Computed values

compound & symmetry & method & remark & result \\
\hline
Gd3B2N3 & Cmmm & r2SCAN & the magnetic order is undecided & largest atomic magnetic moment 6.91 Bohr magnetons; magnetisation μ$_{0M}$ 0.00 T; spin polarization ratio at the Fermi energy (absolute value) 0.0 %; min(E$_{non}$-FM) − E$_{FM}$ -5 meV per magnetic atom \\
KCuO & #63 & r²SCAN, averaged at 300 K & - & average hole effective mass 0.902 m_e \\